Calculated properties

OFR2 gives cubic InIrFeHf [#216] (+2.4% (110) biaxial strain) a calculated Eg of 0.0 eV.
HSEsol predicts that hexagonal InPd2Au3 [#187] (constrained to the Au3Ag2In lattice) has a calculated Eg of 0.0 eV.
TM predicts that cubic AlTiSr2O6 [#225] has a calculated Eg of 0.0 eV.
HSE06 predicts that CuAgHgSnS4 [I-4] (+2.25% biaxial strain in the (001) plane) has a calculated Eg of 0.8 eV.